Crystal & Symmetry & System & Functional & Remark & Specific surface energy [J m⁻²] \\
\hline
GaInScN$_3$(11-20) surface & #156 & t$_{film}$ = 6.3 Å & r²SCAN & doubtful: it includes the strain energy of another functional's geometry & 1.9 \\
ordered CdSe$_{0.5}$Te$_{0.5}$(11-20) surface & #160 & t$_{film}$ = 8.9 Å & PBEsol & - & 0.3 \\